Calculated properties

Q: What does HSE06@PBE give for CsRbGeF₆ (110) [F4̄3m, #216] (6.4 Å thick film)?
A: The computed band-gap energy is 8.2 eV.

Q: What does DFT-LDA give for β-LiGaO₂ (010) (9.6 Å thick film) (remark: doubtful: it includes the strain energy of another functional's geometry)?
A: The surface energy σ is 1.6 J/m^2.

Task: estimate the DFT (PBE) result for HfGeZrTiO8 [P2].
Answer: ΔH_f -2.8 eV per atom

Q: What does r2SCAN meta-GGA give for SnGeO₄ (010) [Cmmm, #65] (16.4 Å thick film)?
A: The computed band-gap energy is 1.3 eV.